DFT results

polar orthorhombic (Pca21) ZrO2 with La on 12.5% of the cation sites and Mo on 6.25% of the cation sites, stress-free, one quasi-random Zr26La4Mo2O64 cell, single domain, axis 1 the long one and 3 along the polarization as counted from fluorite
functional: DFT-PBEsol
remark: not checked against measurements
elastic stiffness constant C44: 64 GPa
elastic stiffness constant C55: 53 GPa
elastic stiffness constant C66: 85 GPa

polar orthorhombic (Pca21) Hf0.5Zr0.5O2 with Gd on 6.25% of the cation sites, Ge on 3.12% of the cation sites and compensating vacancies on 1.56% of the O sites, stress-free, one quasi-random Zr15Hf14Gd2GeO63 cell, single domain, axis 1 the long one and 3 along the polarization as counted from fluorite
functional: DFT (r2SCAN)
remark: not checked against measurements
elastic stiffness constant C44: 73 GPa
elastic stiffness constant C55: 65 GPa
elastic stiffness constant C66: 104 GPa

ZrO2:(V,N) in the polar Pca2₁ phase, 3.12% cation-site V and 1.56% anion-site N, cell and ions relaxed to zero stress, single Zr31VO63N SQS cell, single-domain state, 1 along the long axis, 3 along P measured from the fluorite phase
functional: DFT (r2SCAN)
remark: not checked against measurements
elastic stiffness constant C44: 83 GPa
elastic stiffness constant C55: 74 GPa
elastic stiffness constant C66: 113 GPa

polar orthorhombic (Pca21) Hf0.5Zr0.5O2 with Tb on 18.8% of the cation sites and compensating vacancies on 4.69% of the O sites, cell and ions relaxed to zero stress, single Hf13Zr13Tb6O61 SQS cell, single-domain state, 1 along the long axis, 3 along P measured from the fluorite phase
functional: hybrid DFT (HSE06)
remark: not checked against measurements; the polar phase is strongly distorted; a more distorted form of the stress-free polar phase is lower
elastic stiffness constant C44: 61 GPa
elastic stiffness constant C55: 64 GPa
elastic stiffness constant C66: 78 GPa

Hf0.5Zr0.5O2 (polar orthorhombic, No. 29) doped with Ba and W on 3.12% and 3.12% of the cation sites respectively, cell and ions relaxed to zero stress, single Hf15Zr15BaWO64 SQS cell, single-domain state, 1 along the long axis, 3 along P measured from the fluorite phase
functional: DFT (r2SCAN)
remark: not checked against measurements
elastic stiffness constant C44: 85 GPa
elastic stiffness constant C55: 71 GPa
elastic stiffness constant C66: 113 GPa

polar orthorhombic (Pca21) Hf0.5Zr0.5O2 with Sr on 6.25% of the cation sites and compensating vacancies on 3.12% of the O sites, (001) film at +2% biaxial strain, one quasi-random Hf15Zr15Sr2O62 cell, single domain, axis 1 the long one and 3 along the polarization as counted from fluorite
functional: DFT (LDA)
remark: not checked against measurements
elastic stiffness constant C44: 81 GPa
elastic stiffness constant C55: 69 GPa
elastic stiffness constant C66: 92 GPa

polar orthorhombic (Pca21) Hf0.5Zr0.5O2 with Tb on 6.25% of the cation sites and compensating vacancies on 1.56% of the O sites, stress-free, one quasi-random Hf15Zr15Tb2O63 cell, single domain, axis 1 the long one and 3 along the polarization as counted from fluorite
functional: DFT-PBEsol
remark: not checked against measurements
elastic stiffness constant C44: 81 GPa
elastic stiffness constant C55: 77 GPa
elastic stiffness constant C66: 111 GPa

HfO2 (polar orthorhombic, No. 29) doped with Ba and Ta on 6.25% and 12.5% of the cation sites respectively, cell and ions relaxed to zero stress, single Hf26Ta4Ba2O64 SQS cell, single-domain state, 1 along the long axis, 3 along P measured from the fluorite phase
functional: hybrid DFT (HSE06)
remark: not checked against measurements
elastic stiffness constant C44: 90 GPa
elastic stiffness constant C55: 68 GPa
elastic stiffness constant C66: 106 GPa

polar orthorhombic (Pca21) Hf0.5Zr0.5O2 with Ho on 18.8% of the cation sites and compensating vacancies on 4.69% of the O sites, stress-free, one quasi-random Hf13Zr13Ho6O61 cell, single domain, axis 1 the long one and 3 along the polarization as counted from fluorite
functional: DFT (r2SCAN)
remark: not checked against measurements; the polar phase is strongly distorted; a more distorted form of the stress-free polar phase is lower
elastic stiffness constant C44: 49 GPa
elastic stiffness constant C55: 65 GPa
elastic stiffness constant C66: 77 GPa

HfO2:(Y,H) in the polar Pca2₁ phase, 3.12% cation-site Y and 1.56% anion-site H, cell and ions relaxed to zero stress, single Hf31YO63H SQS cell, single-domain state, 1 along the long axis, 3 along P measured from the fluorite phase
functional: r2SCAN+rVV10
remark: not checked against measurements
elastic stiffness constant C44: 97 GPa
elastic stiffness constant C55: 96 GPa
elastic stiffness constant C66: 137 GPa

S-substituted polar orthorhombic ZrO2 (Pca2_1) with S on 1.56% of the anion sites, stress-free Zr32O63S cell, monodomain, 1 = long axis, 3 = polarization direction with fluorite as the nonpolar reference
functional: hybrid DFT (HSE06)
remark: not checked against measurements
elastic stiffness constant C44: 86 GPa
elastic stiffness constant C55: 82 GPa
elastic stiffness constant C66: 119 GPa

HfO2 (polar orthorhombic, No. 29) doped with Ca and Mo on 3.12% and 3.12% of the cation sites respectively, cell and ions relaxed to zero stress, single Hf30CaMoO64 SQS cell, single-domain state, 1 along the long axis, 3 along P measured from the fluorite phase
functional: hybrid DFT (HSE06)
remark: not checked against measurements
elastic stiffness constant C44: 93 GPa
elastic stiffness constant C55: 79 GPa
elastic stiffness constant C66: 124 GPa